| compound | case | theory | remark | stable charge state q for E_F anywhere in the Si0.75Ge0.25 band gap [e] |
|---|---|---|---|---|
| Si dangling bond (backed by two Ge and one Si) with Sb in place of the Si near the interface of HfO2/SiO2 on Si0.75Ge0.25(001) strained to Si | 0.6 Å into the Si0.75Ge0.25 from interface 4, the lower (001) face of Si0.75Ge0.25 against SiO2 | r2SCAN | one site in one model; shallow levels aren't counted | 0.00 |
| Si dangling bond (backed by three O) with added H near the interface of SiO2 on Si0.75Ge0.25(110) strained to Si | 4.3 Å into the amorphous SiO2 from interface 2 | r2SCAN | one site in one model; shallow levels aren't counted; a lower structure may be missing | 0.00 |